1. amorphous indium-zinc oxide (1:2 In:Zn), O atom (of a hydroxyl; neighbours Zn at 1.92 Å (which has 4 O), Zn at 2.02 Å (4 O), In at 2.34 Å (6 O); H at 1.031 Å; 1.03 Å from the defect) at interstitial H (charge +1; as a hydroxyl; nearest metals Zn at 2.3 Å, Zn at 2.4 Å, Zn at 2.5 Å, In at 2.6 Å and Zn at 2.7 Å), smeared by 1 eV, energy axis anchored to the peak position measured for ZnO: r2SCAN with a full core hole (remark: such values missed their lab check; a learned potential made the glass; includes a lasting rearrangement of the glass) onset energy of the oxygen K-edge NEXAFS spectrum at the 0.25 Mb level 533.43 eV, absorption-weighted mean photon energy ⟨E⟩ at the O K edge from 528 to 548 eV 539.48 eV, O K-edge XAS peak position (1st of 2 peaks) 536.2 eV, energy of the 2nd of 2 maxima in the oxygen K-edge X-ray absorption spectrum 540.1 eV
2. amorphous InGaZnO_x (In/Ga/Zn molar ratio 2/3/1), O atom (neighbours Ga at 1.89 Å (which has 4 O), Zn at 2.11 Å (5 O), In at 2.19 Å (6 O), In at 2.43 Å (5 O)), quenched structure 5, no defects, broadening of 1 eV, energy axis shifted so the ZnO peak matches experiment: r2SCAN with half a core hole (remark: such values missed their lab check; a learned potential made the glass) onset energy of the oxygen K-edge NEXAFS spectrum at the 0.25 Mb level 531.32 eV, absorption-weighted mean photon energy ⟨E⟩ at the O K edge from 528 to 548 eV 538.62 eV, O K-edge XAS peak position (1st of 3 peaks) 534.5 eV, energy of the 2nd of 3 maxima in the oxygen K-edge X-ray absorption spectrum 537.6 eV, photon energy at the 3rd of 3 O K-edge absorption maxima 540.0 eV
3. amorphous indium-gallium oxide (2:1 In:Ga), O atom (of a hydroxyl; neighbours Ga at 1.92 Å (which has 4 O), Ga at 2.17 Å (5 O), In at 2.37 Å (6 O); H at 0.994 Å; 0.99 Å from the defect) at interstitial H (charge +1; as a hydroxyl; nearest metals Ga at 2.2 Å, Ga at 2.5 Å, In at 2.7 Å, In at 2.8 Å and Ga at 2.8 Å), smeared by 1 eV, energy axis anchored to the peak position measured for ZnO: r2SCAN with half a core hole (remark: such values missed their lab check; a learned potential made the glass) onset energy of the oxygen K-edge NEXAFS spectrum at the 0.25 Mb level 534.08 eV, absorption-weighted mean photon energy ⟨E⟩ at the O K edge from 528 to 548 eV 540.25 eV, energy of the sole O K-edge XANES peak 539.9 eV
4. amorphous gallium-zinc oxide (5:1 Ga:Zn), O atom (neighbours Ga at 1.83 Å (which has 4 O), Ga at 1.96 Å (5 O), Ga at 1.97 Å (5 O)), quenched structure 7, no defects, broadening of 1 eV, energy axis shifted so the ZnO peak matches experiment: LAK with a full core hole on r2SCAN geometries (remark: such values missed their lab check; a learned potential made the glass) onset energy of the oxygen K-edge NEXAFS spectrum at the 0.25 Mb level 532.04 eV, absorption-weighted mean photon energy ⟨E⟩ at the O K edge from 528 to 548 eV 539.06 eV, O K-edge XAS peak position (1st of 2 peaks) 533.9 eV, energy of the 2nd of 2 maxima in the oxygen K-edge X-ray absorption spectrum 541.2 eV
5. amorphous InGaZnO_x (In/Ga/Zn molar ratio 2/1/1), O atom (neighbours Zn at 1.91 Å (which has 4 O), In at 2.09 Å (5 O), In at 2.16 Å (6 O), Ga at 2.31 Å (4 O); 2.34 Å from the defect) at an O vacancy (charge 0; the missing O was bonded to 1 In, 1 Ga and 2 Zn; nearest metals In at 1.5 Å, Ga at 1.8 Å, Zn at 1.8 Å, Zn at 2.8 Å and Ga at 3.7 Å), smeared by 1 eV, energy axis anchored to the peak position measured for ZnO: r2SCAN with half a core hole (remark: such values missed their lab check; a learned potential made the glass) onset energy of the oxygen K-edge NEXAFS spectrum at the 0.25 Mb level 531.34 eV, absorption-weighted mean photon energy ⟨E⟩ at the O K edge from 528 to 548 eV 538.53 eV, O K-edge XAS peak position (1st of 4 peaks) 533.6 eV, energy of the 2nd of 4 maxima in the oxygen K-edge X-ray absorption spectrum 535.4 eV, photon energy at the 3rd of 4 O K-edge absorption maxima 539.7 eV, O K-edge XANES peak energy (peak 4 of 4) 547.2 eV
6. amorphous form of In2O3, O atom (of those within 4 Å) whose 1s level changes most at an O vacancy (charge 0): r2SCAN with a full core hole (remark: such values missed their lab check; a learned potential made the glass; most sites may ionize in a larger cell; some sites aren't minima in HSE06; some sites include a lasting rearrangement of the glass) mean O K-edge absorption onset over 21 sites (cross-section threshold 0.25 Mb, 1 eV broadening, calibrated to the measured ZnO peak) 531.09 eV, lowest O K-edge XAS onset energy among 21 sites (at a cross section of 0.25 Mb, broadened by 1 eV, aligned to the experimental ZnO peak) 530.33 eV, maximum O K-edge absorption onset over 21 sites (cross-section threshold 0.25 Mb, 1 eV broadening, calibrated to the measured ZnO peak) 531.53 eV, 1σ dispersion in the onset position of the oxygen K absorption edge over 21 sites 0.31 eV, ⟨E_onset⟩ of the O K edge (mean of 8 sites coordinated to 3 In, σ_abs = 0.25 Mb, broadening 1 eV, aligned to exp. ZnO peak) 530.95 eV, ⟨E_onset⟩ of the O K edge (mean of 13 sites coordinated to 4 In, σ_abs = 0.25 Mb, broadening 1 eV, aligned to exp. ZnO peak) 531.18 eV
7. amorphous gallium-zinc oxide (1:2 Ga:Zn), O atom (neighbours Ga at 1.89 Å (which has 4 O), Zn at 2.00 Å (4 O), Zn at 2.04 Å (3 O), Zn at 2.11 Å (5 O); 2.8 Å from the defect) at an O vacancy (charge +2; the missing O was bonded to 1 Ga and 3 Zn; nearest metals Zn at 2.1 Å, Zn at 2.3 Å, Zn at 2.5 Å, Ga at 3.1 Å and Zn at 3.3 Å), smeared by 1 eV, energy axis anchored to the peak position measured for ZnO: r2SCAN with a full core hole (remark: such values missed their lab check; a learned potential made the glass; includes a lasting rearrangement of the glass) onset energy of the oxygen K-edge NEXAFS spectrum at the 0.25 Mb level 532.04 eV, absorption-weighted mean photon energy ⟨E⟩ at the O K edge from 528 to 548 eV 538.53 eV, O K-edge XAS peak position (1st of 3 peaks) 533.5 eV, energy of the 2nd of 3 maxima in the oxygen K-edge X-ray absorption spectrum 535.9 eV, photon energy at the 3rd of 3 O K-edge absorption maxima 542.3 eV
8. reduced-density amorphous InGaZnO4 (ρ = 5.24 g cm⁻³), O atom (of a hydroxyl; neighbours Ga at 1.96 Å (which has 4 O), Zn at 2.04 Å (5 O), In at 2.52 Å (6 O); H at 0.984 Å; 0.98 Å from the defect) at interstitial H (charge +1; as a hydroxyl; nearest metals Ga at 2.4 Å, Zn at 2.5 Å, In at 2.9 Å, Zn at 2.9 Å and Zn at 3.0 Å), smeared by 1 eV, energy axis anchored to the peak position measured for ZnO: r2SCAN with half a core hole (remark: such values missed their lab check; a learned potential made the glass; includes a lasting rearrangement of the glass) onset energy of the oxygen K-edge NEXAFS spectrum at the 0.25 Mb level 534.01 eV, absorption-weighted mean photon energy ⟨E⟩ at the O K edge from 528 to 548 eV 540.11 eV, energy of the sole O K-edge XANES peak 539.7 eV